First-principles data

1. interstitial hydrogen near the interface between amorphous Al2O3 and the underlying amorphous InGaZnO4, host a-InGaZnO4, depth from interface 1: 1.7 Å, bonded neighbors: 1 O at q = +1, 2 In at q = -1, Fermi level: VBM of a-InGaZnO4, reservoir: H2 molecules: HISS (remark: one site in one model; its depth differs with its charge; not checked against measurements) E_form(q = -1) 3.62 eV
2. bare NiAl(110), N atom (bonded to 2 C and Hf, and to Al of the surface) of intact adsorbed HfCp(NMe2)3, coverage 1.08 per nm²: r2SCAN on r2SCAN+rVV10 geometries (remark: the hole is probably overscreened in this small cell) net Bader charge of the core-ionized nitrogen atom, core-hole charge included -1.28 e, screening electrons gained by the adsorbate with the core hole (Bader count, which overstates charge transfer) 0.37
3. gaseous VO2F⁻, doublet, anion of: fluorodioxovanadium: ωB97X-D3(BJ) charge on the V atom from Hirshfeld population analysis (HPA) 0.38 e, Hirshfeld charge per O atom -0.51 e, charge on the F atom from Hirshfeld population analysis (HPA) -0.35 e, integrated spin density on the V atom (Hirshfeld partitioning) 1.03, Hirshfeld ρ_s per O atom -0.02, integrated spin density on the F atom (Hirshfeld partitioning) 0.01
4. the gas-phase ion-pair formation e⁻ + Ir(EtCp) → Ir⁻ + EtCp⁺ + e⁻: ωB97M-V//ωB97X-D3(BJ) (remark: not checked against measurements; a ground state's spin is unsure) minimum energy thermochemically required for the reaction at 0 K 9.43 eV
5. hydroxylated m-HfO2(-111) (2.3 terminal OH and 2.3 μ-OH per nm²), band of the bend of OH bonded to two Hf (the higher in wavenumber of 2 such; 2 modes per cell) at the reacting site before the step OH* + EtSH → SEt* + H2O, supercell cross-section 1.3 nm²: PBEsol (remark: not checked against measurements) I_IR per cell (E ⊥ surface) 0.7 km/mol
6. aqueous half-reaction [Co(H2PO4)(H2O)5]²⁺ + e⁻ ⇌ [Co(H2PO4)(H2O)5]⁺, ligand, in any protonation state: phosphate: ωB97M-V/C-PCM//B3LYP-D4 with no outer waters and a literature proton hydration energy (remark: the same calculation in ωB97M-V/SMD missed its lab check) E°_red (vs. SHE) 2.85 V
7. B-Nb2O5 (space group C2/c), S on O's site, on the 8f site with 2 Nb neighbours at a mean 1.94 Å: r2SCAN with HSE06 band edges (remark: such peaks were too low in GaN) emission maximum assuming radiative hole capture by a center of charge +4 0.77 eV
8. ZrO2 (space group P42/nmc), Zn on Zr's site: DD-RSH-CAM (remark: this charge state isn't settled) shortest Zn–O separation, defect charge +4 1.92 Å, off-center distance of the Zn dopant, charge state +4 0.74 Å, shortest Zn–O separation, defect charge +1 1.95 Å, off-center distance of the Zn dopant, charge state +1 0.33 Å, shortest Zn–O separation, defect charge 0 1.96 Å, off-center distance of the Zn dopant, charge state 0 0.34 Å
9. gaseous CH2SH, name: sulfanylmethyl radical: ωB97M-V without VV10//ωB97X-D3(BJ) (remark: not checked against measurements) orientationally averaged static electronic polarizability 5.49 Å³
10. gaseous sulfur hexafluoride (SF6), S atom (bonded to 6 F), one molecule in free space: r2SCAN+rVV10 length of the S–F bond 1.57 Å
11. rubidium–palladium neutral-atom pair in isolation, zero of energy at infinitely separated atoms, lowest electronic state obtained: scalar-relativistic ωB97M-V (remark: not checked against measurements) interatomic potential at 0.3 Å 10240.7 eV, interatomic potential at 0.35 Å 6934.8 eV, interatomic potential at 0.4 Å 4930.1 eV, interatomic potential at 0.45 Å 3470.7 eV, interatomic potential at 0.5 Å 2492.3 eV, interatomic potential at 0.6 Å 1397.6 eV
12. a-GaZnO (Ga:Zn = 5:1), O atom (bonded to 3 Ga; 3.59 Å from the defect) at interstitial H (charge -1; as a hydroxyl; nearest metals Zn at 2.4 Å, Ga at 2.4 Å, Ga at 2.9 Å, Ga at 3.1 Å and Ga at 3.6 Å): HSE06 on r2SCAN geometries (remark: such values missed their lab check; a learned potential made the glass; metals trap two of the electrons, and in HSE06 such forms are almost never as stable as charge +1; includes a lasting rearrangement of the glass) NQCC C_Q for ¹⁷O 6.33 MHz
13. amorphous SiO2 with 4.1 OH/nm², reaction O-H* + Ru(EtCp)2 → O-Ru(EtCp)* + EtCpH (Ru(EtCp)2 = bis(ethylcyclopentadienyl)ruthenium) at a full inhibitor layer of 1,3-diisopropylimidazol-2-ylidene (bound by IiPr + H* → C9H17N2*; 0.7 per nm²), 10 Pa gas pressure, 1.45 nm² cell: transition-state theory on r2SCAN+rVV10 (remark: not checked against measurements; one patch of a glass that a learned potential made; the product can fall back, so it assumes a further step that takes 1 s; the slab has a lower form; with estimated vibrations) log10 of the site-normalised net rate (s⁻¹) at 150 °C, parallel reactions not considered -16.4, log10 of the site-normalised net rate (s⁻¹) at 250 °C, parallel reactions not considered -16.0, log10 of the site-normalised net rate (s⁻¹) at 350 °C, parallel reactions not considered -14.6
14. a-In–Ga–Zn–O with cation ratio In:Ga:Zn = 4:1:1, In atom (neighbours O at 2.06, 2.10, 2.10, 2.11 and 2.45 Å; nearest metal Ga at 3.01 Å; 2.39 Å from the defect) at an O vacancy (charge +2; the missing O was bonded to 3 In and 1 Ga; nearest metals In at 2.2 Å, In at 2.3 Å, In at 2.4 Å, Ga at 2.4 Å and In at 3.1 Å): r2SCAN (remark: such values missed their lab check, which had only other elements; a learned potential made the glass) C_Q (e²qQ/h) of ¹¹⁵In 226 MHz, quadrupolar asymmetry 0.48
15. BaPd (space group Cmcm), r2SCAN structure, axes a < c < b: r2SCAN mean Fermi velocity v_F 5.06 ×10⁵ m/s
16. low-density amorphous InGaZnO4 (4.75 g/cm³), O atom (neighbours Ga at 1.92 Å (which has 3 O), Zn at 2.09 Å (4 O), In at 2.22 Å (4 O), In at 2.25 Å (5 O); 2.49 Å from the defect) at an O vacancy holding one H (charge +1; as H on metal; the missing O was bonded to 2 In and 1 Ga; nearest metals Ga at 1.7 Å, In at 2.0 Å, In at 2.4 Å, Ga at 3.3 Å and Zn at 3.8 Å): HSE06 ΔSCF on r2SCAN geometries (remark: not checked against measurements; a learned potential made the glass; without the cell's charged background, about 0.2 eV higher per unit of positive charge) E_B(O 1s) − ⟨E_B(O 1s, defect-free film)⟩ 0.61 eV